Simulation summary

## Ge(100)-(2×1), with one Cl on each dimer atom, after adsorbing 1.6 O per nm², removal of one surface atom as GeCl(g), 1.28 nm² cell
RPBE//r2SCAN+rVV10 results
remark: not checked against measurements; a rebuilt layer, which a real surface needn't reach; an upper bound
minimum removal energy over the sites sampled, any ligands coming from the surface: 2.84 eV

## initially bare diamond(100), with symmetric dimers (2×1), after adsorbing 4.0 HF per nm², removal of one surface atom as CF4(g), 1.01 nm² cell
rev-vdW-DF2//r2SCAN+rVV10 results
remark: not checked against measurements; an upper bound; r2SCAN+rVV10's magnetism here may be an artefact
minimum removal energy over the sites sampled, any ligands coming from the surface: 13.10 eV

## initially bare 4H-SiC(11-20) after adsorption of 7.5 I per nm², removal of one surface atom as SiI4(g), 1.07 nm² cell
HSE06//r2SCAN+rVV10 results
remark: not checked against measurements; an upper bound
minimum removal energy over the sites sampled, any ligands coming from the surface: 2.01 eV

## GaN(10-10) whose top Ga and N atoms each bear one F and one H respectively, after adsorbing 6.1 HF per nm², removal of one surface atom as GaF3(g), 0.99 nm² cell
HSE06//r2SCAN+rVV10 results
remark: not checked against measurements; a rebuilt layer, which a real surface needn't reach; an upper bound
minimum removal energy over the sites sampled, any ligands coming from the surface: 1.74 eV

## clean Si0.5Ge0.5(100)-p(2×2) with asymmetric dimers after uptake of 13.1 H/nm², removal of one surface atom as SiH4(g), 1.23 nm² cell
rev-vdW-DF2//r2SCAN+rVV10 results
remark: not checked against measurements; a rebuilt layer, which a real surface needn't reach; an upper bound; one random arrangement of the alloy
minimum removal energy over the sites sampled, any ligands coming from the surface: 0.26 eV

## InP(110) + 12.2 O/nm² (adsorbed on the bare surface), removal of one surface atom as PO(g), 1.47 nm² cell
r2SCAN+rVV10 results
remark: not checked against measurements; a rebuilt layer, which a real surface needn't reach; an upper bound
minimum removal energy over the sites sampled, any ligands coming from the surface: 6.00 eV

## Si(100)-(2×1) passivated with one Br per dimer atom, in which 3.4 Br/nm² have been swapped for F, removal of one surface atom as SiF2(g), 1.18 nm² cell
rev-vdW-DF2//r2SCAN+rVV10 results
remark: not checked against measurements; an upper bound
minimum removal energy over the sites sampled, any ligands coming from the surface: 4.15 eV

## initially bare Mo(100), after adsorbing 7.6 Br per nm², removal of one surface atom as MoBr4(g), 0.79 nm² cell
r2SCAN+rVV10 results
remark: not checked against measurements; an upper bound; r2SCAN+rVV10's magnetism here may be an artefact
minimum removal energy over the sites sampled, any ligands coming from the surface: 8.61 eV